DFT results

formula  space group  system  method  calculated band gap [eV]
Ir2O2F3(001) surface  C2/c  d_slab = 13.6 Å  HSE06 hybrid DFT  0.00